| Compound | Case | Functional | Remark | Result |
|---|---|---|---|---|
| amorphous HfO2 with 6.7 OH per nm² | HfCl4 adsorbed on a full inhibitor layer of pinacolborane (bound by HBpin + H* → BC6H12O2* + H2; 3.3 per nm²), less one molecule per cell,, 1.19 nm² cell | transition-state theory on rev-vdW-DF2//r2SCAN+rVV10 | not checked against measurements; it binds more strongly between the inhibitors; one patch of a glass that a learned potential made; with estimated vibrations | Arrhenius activation energy of molecular desorption at 250 °C 0.41 eV; log10 of the molecular desorption rate constant in s⁻¹ at 150 °C 11.5; log10 of the molecular desorption rate constant in s⁻¹ at 250 °C 12.5 |
| bare TiN(100) surface | H2 adsorbed on a full inhibitor layer of butyltrihydroxysilane (bound by Si(nBu)(OH)3 → SiC4H11O3* + ½ H2; 5.6 per nm²), 1.78 nm² periodic slab model | RPBE//r2SCAN+rVV10 | r2SCAN+rVV10 missed its lab check on layers' densities and losses | molecular adsorption energy, E(surface + molecule) − E(surface) − E(molecule) 0.01 eV |
| amorphous SiO2 with 4.1 OH per nm² | reaction OH* + Si(nBu)(OH)3 → C4H11O3Si* + H2O (Si(nBu)(OH)3 = butyltrihydroxysilane), 1.45 nm² cell, gas at 10 Pa | transition-state theory on ωB97M-V//r2SCAN+rVV10 | r2SCAN+rVV10 missed its lab check on sticking probabilities; a higher saddle may lie on the way; one patch of a glass that a learned potential made; the adsorbed and transition states count from slightly different forms of the surface; the reference surface relaxed to a lower form; the slab has a lower form | log10 of the net turnover frequency in s⁻¹ at 150 °C, neglecting competing reactions -5.6; log10 of the net turnover frequency in s⁻¹ at 250 °C, neglecting competing reactions -5.3; log10 of the net turnover frequency in s⁻¹ at 350 °C, neglecting competing reactions -5.2; log10 of the net turnover frequency in s⁻¹ at 450 °C, neglecting competing reactions -5.0 |
| bare W(110) | bis(cyclopentadienyl)dimethylhafnium adsorbed on a full inhibitor layer of aniline (bound by aniline → C6H6N* + ½ H2; 2.7 per nm²), less one molecule per cell,, 1.48 nm² cell, gas at 10 Pa | transition-state theory on rev-vdW-DF2//r2SCAN+rVV10 | not checked against measurements; with estimated vibrations | base-10 logarithm of the equilibrium fractional coverage of the intact adsorbate at 250 °C, without reactions -5.8 |
| bare (111) face of copper | RuO4 adsorbed on a full inhibitor layer of isopropanol (bound by iPrOH → C3H7O* + ½ H2; 3.4 per nm²), 1.48 nm² periodic slab model | transition-state theory on r2SCAN+rVV10 | not checked against measurements; the inhibitors move aside, over an unknown barrier; with estimated vibrations | Arrhenius activation energy of molecular desorption at 250 °C 3.59 eV; log10(A_des / s⁻¹) for molecular desorption at 250 °C 17.0; log10 of the molecular desorption rate constant in s⁻¹ at 150 °C -25.8; log10 of the molecular desorption rate constant in s⁻¹ at 250 °C -17.6; log10 of the molecular desorption rate constant in s⁻¹ at 350 °C -12.0 |
| bare Ru(0001) | reaction [C6H17N2Si]* + HfCp2Me2 → Me* + [C6H17N2Si]Hf(C5H5)2Me* (HfCp2Me2 = bis(cyclopentadienyl)dimethylhafnium) at a full inhibitor layer of bis(dimethylamino)dimethylsilane (bound by SiMe2(NMe2)2 → SiC6H17N2* + ½ H2; 1.9 per nm²), 1.57 nm² cell, gas at 10 Pa | transition-state theory on rev-vdW-DF2//r2SCAN+rVV10 | not checked against measurements; an unconfirmed saddle; with estimated vibrations | log10 of the net turnover frequency in s⁻¹ at 150 °C, neglecting competing reactions -23.1; log10 of the net turnover frequency in s⁻¹ at 250 °C, neglecting competing reactions -19.3; log10 of the net turnover frequency in s⁻¹ at 350 °C, neglecting competing reactions -16.9 |